DFT results

When a molybdenum dopant on a tantalum site (Mo_Ta) in trigonal TiSi₃TaC₅ [P3m1] (substituted fraction x = 1/4) is calculated with PET-OMAD-S (machine-learned potential), the substitutional energy is 1.03 eV.

When an oxygen dopant on a nitrogen site (O_N) (site 3 of 3) in trigonal Ti₅NbC₃N₃ [P3m1] (substituted fraction x = 1/12) is calculated with r²SCAN, the substitutional energy is -1.98 eV.

When As substituting for Se in Ga2SeTe2 [Cc] (1 in 6) is calculated with PBEsol+D3 (remark: doubtful: it includes the strain energy of another functional's geometry), the substitutional energy is 1.48 eV.

We ran MACE-MPA-0 (machine-learned potential) on a niobium dopant on a tungsten site (Nb_W) in hexagonal WMo₂VTe₈ [P6̄m2] (substituted fraction x = 1/4) (remark: doubtful: it includes the strain energy of another functional's geometry) and found that its substitutional energy is -0.94 eV.

When an aluminum dopant on a copper site (Al_Cu) in chalcopyrite copper gallium sulfide [I4̄2d] (substituted fraction x = 1/10) is calculated with r2SCAN+D3(BJ), the substitutional energy is 2.35 eV.

When a gallium dopant on a lead site (Ga_Pb) in tetragonal PbSi₃ [P4̄m2] (substituted fraction x = 1/8) is calculated with LAK (remark: doubtful: it includes the strain energy of another functional's geometry), the substitutional energy is -0.96 eV.

We ran GGA-PBEsol on a germanium dopant on a carbon site (Ge_C) in monoclinic Mn₂FeGaC [P2/m] (substituted fraction x = 1/6) and found that its substitutional energy is 4.01 eV.

When Bi substituting for Se in KLi2SbSe4 [I-42m] (1 in 16) is calculated with PET-OMat-S (machine-learned potential), the substitutional energy is 1.18 eV.

When a sulfur dopant on an oxygen site (S_O) (site 2 of 2) in orthorhombic K₃YB₂O₆ [Pnnm] (substituted fraction x = 1/24) is calculated with SevenNet-0 (machine-learned potential), the substitutional energy is 3.16 eV.

We ran DFT-LDA on Zn substituting for Ag in AgCu7 [Fmmm] (1 in 4) (remark: doubtful: it includes the strain energy of another functional's geometry) and found that its substitutional energy is -0.92 eV.

We ran PET-OMat-S (machine-learned potential) on a silicon dopant on a germanium site (Si_Ge) in orthorhombic Sc₅Ge₂Te₂ [Cmce] (substituted fraction x = 1/8) and found that its substitutional energy is 0.10 eV.

We ran SevenNet-0 (machine-learned potential) on Cl substituting for S (site 2 of 3) in AlPS3Se [P1] (1 in 18) and found that its substitutional energy is -0.60 eV.

We ran SOGGA on an arsenic dopant on a tellurium site (As_Te) (site 3 of 3) in monoclinic Cd₄ZnSe₂Te₃ [C2] (substituted fraction x = 1/9) (remark: doubtful: it includes the strain energy of another functional's geometry) and found that its substitutional energy is 1.38 eV.

We ran BLYP on a cadmium dopant on an indium site (Cd_In) in hexagonal Mg₂Ni₃In₃ [P6₃/mcm] (substituted fraction x = 1/12) (remark: doubtful: it includes the strain energy of another functional's geometry) and found that its substitutional energy is 0.32 eV.

When Si substituting for As (site 1 of 2) in InGa5P3As3 [Pmm2] (1 in 6) is calculated with PET-OMat-S+D3(BJ) (machine-learned potential), the substitutional energy is 1.16 eV.

We ran r²SCAN on Ta substituting for V in VMo2S4 [P-1] (1 in 4) (remark: doubtful: it includes the strain energy of another functional's geometry) and found that its substitutional energy is 1.01 eV.

When a strontium dopant on a magnesium site (Sr_Mg) (4-fold site) in trigonal Mg₃Nb₆O₁₁ [P3̄m1] (substituted fraction x = 1/6) is calculated with PET-MAD-S 1.6 (machine-learned potential), the substitutional energy is 0.21 eV.

When a cadmium dopant on a scandium site (Cd_Sc) in orthorhombic perovskite scandium aluminate (substituted fraction x = 1/8) is calculated with HSE (remark: doubtful: it includes the strain energy of another functional's geometry), the substitutional energy is 9.25 eV.

When Ga substituting for Al (site 3 of 3) in Sc6InAl5 [C2/m] (1 in 10) is calculated with r²SCAN, the substitutional energy is -0.27 eV.

When a copper dopant on a germanium site (Cu_Ge) in thortveitite-type indium germanate [C2/m] (substituted fraction x = 1/6) is calculated with MS-B86bl (remark: doubtful: it includes the strain energy of another functional's geometry), the substitutional energy is 6.24 eV.

When a potassium dopant on a lanthanum site (K_La) in cubic LaCu₄In [F4̄3m] (substituted fraction x = 1/4) is calculated with DFT-LDA (remark: doubtful: it includes the strain energy of another functional's geometry), the substitutional energy is 2.26 eV.

When Fe substituting for Au in δ-AuSn [P63/mmc] (1 in 16) is calculated with HSE (remark: doubtful: it includes the strain energy of another functional's geometry), the substitutional energy is 0.61 eV.

When a niobium dopant on a tantalum site (Nb_Ta) in rhombohedral TaS₂ (tantalum disulfide) [R3̄m] (substituted fraction x = 1/8) is calculated with BEEF-vdW, the substitutional energy is -0.02 eV.

We ran SG4 on an yttrium dopant on a titanium site (Y_Ti) (15-fold site) in hexagonal Ti₅Sn₃ [P6₃/mcm] (substituted fraction x = 1/20) (remark: doubtful: it includes the strain energy of another functional's geometry) and found that its substitutional energy is -0.40 eV.

We ran DFT-LDA on a phosphorus dopant on a selenium site (P_Se) (4-fold site) in rhombohedral Mo₆BiSe₈ [R3̄] (substituted fraction x = 1/16) (remark: doubtful: it includes the strain energy of another functional's geometry) and found that its substitutional energy is 0.73 eV.

We ran r²SCAN on Bi substituting for Mn in MnFe2Al [I4/mmm] (1 in 8) (remark: doubtful: it includes the strain energy of another functional's geometry) and found that its substitutional energy is 2.85 eV.

We ran BEEF-vdW on a nickel dopant on an arsenic site (Ni_As) (site 1 of 3) in monoclinic ordered MoAs₀.₇₅P₀.₂₅ [Pm] (substituted fraction x = 1/12) (remark: doubtful: it includes the strain energy of another functional's geometry) and found that its substitutional energy is 1.26 eV.

We ran HSE on Bi substituting for Si (4-fold site) in Ca2MgCu4Si3 [P-4m2] (1 in 12) and found that its substitutional energy is -0.22 eV.

We ran MACE-MPA-0 (machine-learned potential) on a hydrogen dopant on an oxygen site (H_O) (site 4 of 8) in monoclinic SiO₂ (silica) [C2/m] (substituted fraction x = 1/24) and found that its substitutional energy is 5.46 eV.

When a fluorine dopant on an oxygen site (F_O) (site 4 of 5) in orthorhombic BaSrTa₂O₇ [Immm] (substituted fraction x = 1/28) is calculated with GGA-PBEsol (remark: doubtful: the cell isn't fully relaxed), the substitutional energy is 0.45 eV.

When Cr substituting for V in VNi3Se4 [P-43m] (1 in 4) is calculated with PET-OMat-S (machine-learned potential), the substitutional energy is 0.61 eV.

When a ruthenium dopant on an iron site (Ru_Fe) (next to 8 Co and 6 Fe) in trigonal Fe₆Co₅Pt [P3̄m1] (substituted fraction x = 1/18) is calculated with GGA-PBEsol, the substitutional energy is 0.81 eV.